Calculated properties

According to PBEsol+DMFT, ordered V6Mo0.5W0.5 (P-1) has a largest persistent d-electron local moment in the paramagnet of 0.309 Bohr magnetons, a largest instantaneous d-shell magnetic moment of 1.910 Bohr magnetons and a quasiparticle mass enhancement of 1.317.
According to DFT-HSE06, a (100) slab of TlAlPo2 (I4/mcm) (film thickness 8.6 Å) has an EA of 4.48 eV.
According to DFT-HSE06, a (110) slab of MgHf2Zr (P4mm) (film thickness 4.4 Å) has a D(E) averaged from about 0.2 eV below to about 0.2 eV above EF of 0.781 states/eV per atom.
According to SevenNet-0 (machine-learned potential), VCo4Al5 (P4/mmm) has a volume per atom of 12.3 Å3/atom.
At the DFT-PBEsol level, a thin film exposing the (110) face of ScAuAg (t ≈ 7 Å, outermost Ag atoms replaced with Cu) shows a ⟨dNN⟩ of 2.744 Å, a thickness excluding van der Waals radii of 4.944 Å and a nearest-neighbour distance from a substitution site to the rest of the slab of 2.664 Å.
According to DFT-r2SCAN, a thin film exposing the (10-10) face of Hf2Co3Ge (slab thickness of about 9 Å, surface indexed in the ordered cell) has a D(E) averaged from about 0.2 eV below to about 0.2 eV above EF of 0.942 states/eV per atom.
At the r2SCAN+SOC level, a lead-on-indium substitution (Pb_In) (next to 4 Ag and 6 Au) in Au3Ag2In3 (C2/m) (1 out of 9) shows a D(E) averaged from about 0.4 eV below to about 0.4 eV above EF of 0.295 states/eV per atom.
According to DFT-r2SCAN, Pt substituting for Pd in BaPdZn2 (Cmcm) (1 in 8) has a substitution energy E_sub of -0.50 eV.
According to DFT-HSE06, ZrCo4Pd (F-43m) has a D(E) averaged from about 0.4 eV below to about 0.4 eV above EF of 0.462 states/eV per atom, a spin polarization near EF of -23.11 % and a highest spin moment of any atom of 1.908 Bohr magnetons.
At the WC level, a (001) slab of zirconium fluoride (P21/c) (film thickness 11.5 Å) shows an EA of 4.83 eV.
At the DFT-r2SCAN level, a neutral nickel antisite on the iron site (Ni_Fe) in FePd2Ni5 (Pbam) (32-atom supercell) shows a D(E) averaged from about 0.4 eV below to about 0.4 eV above EF of 0.950 states/eV per atom, a spin polarization near EF of -70.65 %, a net magnetic moment of the simulation cell (spin only) of 28.93 Bohr magnetons and a highest spin moment of any atom of 3.318 Bohr magnetons.
At the r2SCAN+D3(BJ) level, Cu2HfSe3 (P21/m) shows an enthalpy of formation of -0.81 eV atom⁻¹.
At the DFT-PBEsol level, a (11-20) slab of AgCu3Al3 (R3m) (film thickness 5.5 Å) (remark: doubtful: the cells may differ in a second way, such as a distortion that only some of them made, so their differences needn't come from the stated change) shows a D(E) averaged from about 0.2 eV below to about 0.2 eV above EF of 0.377 states/eV per atom.
According to DFT-HSE06, a thin film exposing the (001) face of Cr2ZrS4 (thickness t ≈ 11 Å (ordered-cell indices), Se substitution at the outermost S sites) has a net spin moment of 0.46 μB per atom.
At the DFT (LDA) level, a (101) slab of MoSi2-type OsAl2 (film thickness 8.9 Å) shows a theoretical Eg of 0.00 eV.
At the MEAM (force field) level, Fe7Pt6 (R-3m) shows a volume per atom of 13.2 Å3/atom.
According to HSEsol, a platinum-on-cobalt substitution (Pt_Co) (site 2 of 2) in Co6Hf2ZrSi6 (C2/m) (1 out of 12) has a D(E) averaged from about 0.4 eV below to about 0.4 eV above EF of 0.300 states/eV per atom.
At the DFT-PBEsol level, MnPt2Ni9 (P-3m1) shows a compression modulus of 221 GPa.
According to DFT-r2SCAN, a zinc-on-silicon substitution (Zn_Si) (next to 6 Ni and 2 Si) in PtNi3Si4 (P21/m) (1 out of 16) has a substitution energy E_sub of 0.29 eV.
At the PBEsol+SOC level, a chromium-on-titanium substitution (Cr_Ti) in AlB2-type titanium diboride (P6/mmm) (doped with 25% chromium) shows a D(E) averaged from about 0.4 eV below to about 0.4 eV above EF of 0.297 states/eV per atom, a net magnetic moment of the simulation cell (spin only) of 1.113 Bohr magnetons, a highest spin moment of any atom of 1.108 Bohr magnetons and a maximum on-site orbital magnetic moment (absolute value) of 0.003 Bohr magnetons.
According to rMS-RPBEl, a carbon-on-boron substitution (C_B) in CaBSi (P-6m2) (doped with 12.5% carbon) has a D(E) averaged from about 0.4 eV below to about 0.4 eV above EF of 0.324 states/eV per atom.
According to DFT-PBEsol, a (001) slab of BaCuGa2 (Cmcm) (film thickness 7.1 Å) has a D(E) averaged from about 0.2 eV below to about 0.2 eV above EF of 0.759 states/eV per atom.
At the r2SCAN+rVV10 level, an iron-on-aluminum substitution (Fe_Al) in β-silver aluminum oxide (1 out of 8) shows a net magnetic moment of the simulation cell (spin only) of 5 Bohr magnetons and a highest spin moment of any atom of 3.837 Bohr magnetons.
According to DFT-PBEsol, LaAg (Pnma) has a D(E) averaged from about 0.4 eV below to about 0.4 eV above EF of 0.997 states/eV per atom.